Simulation summary

| Formula | Symmetry | Functional | Result |
|---|---|---|---|
| Mo3Se2S4 | P3m1, No. 156 | r2SCAN+rVV10 | electrons per atom (filled shells, Mo 4d) 5.2; band centre from the valence band top (filled shells, Mo 4d) -3.38 eV; electrons per atom (filled shells, Se 4p) 4.2; band centre from the valence band top (filled shells, Se 4p) -3.27 eV; electrons per atom (filled shells, S 3p) 4.3; band centre from the valence band top (filled shells, S 3p) -3.94 eV |
| La6Ag3Zn | P21/m | r2SCAN | nearest neighbours (La–Ag) 3.00 Å; nearest neighbours (La–Zn) 3.03 Å |
| Ti2FePtSb2 | I-42d, No. 122 | r2SCAN | electron mass (in the ab plane) 0.78 m_e; electron mass (along c) 0.83 m_e |
| calcium nitride fluoride | Fd-3m, No. 227 | r2SCAN shifted to the HSE06 gap | onset of direct absorption at 10 per μm 3.59 eV; direct absorption at 589 nm 0.00 per μm; efficiency of an ideal solar cell 0.5 μm thick by direct absorption 4.1 % |
| LiBe2AlSe4 | I-42m, No. 121 | r2SCAN shifted to the HSE06 gap | onset of direct absorption at 1 per μm 4.36 eV; calculated onset above band gap 0.71 eV; onset of direct absorption at 10 per μm 4.93 eV; direct absorption at 589 nm 0.00 per μm; efficiency of an ideal solar cell 0.5 μm thick by direct absorption 0.0 % |
| Ag4AuZn10 | C2/m | r2SCAN | width of hyperbolic range 0.00 eV; mean interband ε2 from 800 to 2500 nm 31 |
| KLiGa2H8 | R-3, No. 148 | r2SCAN | electron mass (in the ab plane) 0.55 m_e; electron mass (along c) 1.2 m_e |
| Sr2Zn2Sn | C2/m, No. 12 | r2SCAN | mean interband ε2 from 800 to 2500 nm 26 |